Calculated properties

As measured, CdS (P63mc) has an electronic permittivity of 5.23 and a refractive index of 2.529 (wurtzite). According to DFT (PBEsol), wurtzite CdS (remark: doubtful) has an ε_∞ (isotropic average) of 6.263 and a directionally averaged long-wavelength refractive index of 2.503. Measurements on unstrained ZnTe (F-43m) find an electronic permittivity of 7.28 (300 K). According to DFT (PBE), ZnTe (F-43m, No. 216) (-1% biaxial strain in the (110) plane) (remark: doubtful) has an ε_∞ (isotropic average) of 9.060.